Sr2Fe2Ge2N (space group C2/m); DFT (r2SCAN) (remark: metallic, and in good metals electrons carry most of the heat); ratio of bulk modulus to shear modulus: 1.44; longitudinal elastic wave velocity (vl): 4.47 km s⁻¹; transverse sound velocity: 2.68 km s⁻¹; Debye sound velocity vD: 2.97 km s⁻¹; TD: 328 K; lower limit of lattice thermal conductivity: 0.75 W/mK
FeCoSn2 (space group P2/m); DFT (r2SCAN) (remark: metallic, and in good metals electrons carry most of the heat); ratio of bulk modulus to shear modulus: 1.84; longitudinal elastic wave velocity (vl): 4.72 km s⁻¹; transverse sound velocity: 2.65 km s⁻¹; Debye sound velocity vD: 2.94 km s⁻¹; TD: 336 K; lower limit of lattice thermal conductivity: 0.82 W/mK
YNb2Ru5B2 (space group Cmmm); DFT (r2SCAN) (remark: metallic, and in good metals electrons carry most of the heat); ratio of bulk modulus to shear modulus: 1.96; longitudinal elastic wave velocity (vl): 6.54 km s⁻¹; transverse sound velocity: 3.61 km s⁻¹; Debye sound velocity vD: 4.02 km s⁻¹; TD: 498 K; lower limit of lattice thermal conductivity: 1.3 W/mK
TiPdZnAl (space group F-43m); DFT (r2SCAN) (remark: metallic, and in good metals electrons carry most of the heat); ratio of bulk modulus to shear modulus: 3.70; longitudinal elastic wave velocity (vl): 5.37 km s⁻¹; transverse sound velocity: 2.39 km s⁻¹; Debye sound velocity vD: 2.70 km s⁻¹; TD: 327 K; lower limit of lattice thermal conductivity: 0.94 W/mK
MnGaRhO6 (space group P42nm); r2SCAN+U; ratio of bulk modulus to shear modulus: 2.16; longitudinal elastic wave velocity (vl): 7.85 km s⁻¹; transverse sound velocity: 4.20 km s⁻¹; Debye sound velocity vD: 4.69 km s⁻¹; TD: 651 K; lower limit of lattice thermal conductivity: 2.0 W/mK
K3Au5Pb (space group Imma); DFT (r2SCAN) (remark: metallic, and in good metals electrons carry most of the heat); ratio of bulk modulus to shear modulus: 2.71; longitudinal elastic wave velocity (vl): 2.71 km s⁻¹; transverse sound velocity: 1.35 km s⁻¹; Debye sound velocity vD: 1.51 km s⁻¹; TD: 151 K; lower limit of lattice thermal conductivity: 0.34 W/mK
CaNi2O4 (space group P2/c); r2SCAN+U; ratio of bulk modulus to shear modulus: 2.37; longitudinal elastic wave velocity (vl): 6.78 km s⁻¹; transverse sound velocity: 3.52 km s⁻¹; Debye sound velocity vD: 3.94 km s⁻¹; TD: 525 K; lower limit of lattice thermal conductivity: 1.5 W/mK
cubic CdO2 (space group Pa-3); DFT (r2SCAN); ratio of bulk modulus to shear modulus: 3.21; longitudinal elastic wave velocity (vl): 5.29 km s⁻¹; transverse sound velocity: 2.48 km s⁻¹; Debye sound velocity vD: 2.79 km s⁻¹; TD: 358 K; lower limit of lattice thermal conductivity: 1.1 W/mK
Bi4As2Se3 (space group P-3m1); r2SCAN+rVV10; ratio of bulk modulus to shear modulus: 1.52; longitudinal elastic wave velocity (vl): 3.16 km s⁻¹; transverse sound velocity: 1.87 km s⁻¹; Debye sound velocity vD: 2.07 km s⁻¹; TD: 203 K; lower limit of lattice thermal conductivity: 0.42 W/mK
HfTaB3 (space group Cmcm); DFT (r2SCAN) (remark: metallic, and in good metals electrons carry most of the heat); ratio of bulk modulus to shear modulus: 1.16; longitudinal elastic wave velocity (vl): 6.90 km s⁻¹; transverse sound velocity: 4.38 km s⁻¹; Debye sound velocity vD: 4.81 km s⁻¹; TD: 656 K; lower limit of lattice thermal conductivity: 1.8 W/mK
BaLaZnRuO6 (space group P1); DFT (r2SCAN); ratio of bulk modulus to shear modulus: 2.57; longitudinal elastic wave velocity (vl): 5.73 km s⁻¹; transverse sound velocity: 2.90 km s⁻¹; Debye sound velocity vD: 3.25 km s⁻¹; TD: 414 K; lower limit of lattice thermal conductivity: 1.2 W/mK
ScHf3Al8 (space group R3m); DFT (r2SCAN) (remark: metallic, and in good metals electrons carry most of the heat); ratio of bulk modulus to shear modulus: 1.18; longitudinal elastic wave velocity (vl): 6.32 km s⁻¹; transverse sound velocity: 3.98 km s⁻¹; Debye sound velocity vD: 4.38 km s⁻¹; TD: 505 K; lower limit of lattice thermal conductivity: 1.2 W/mK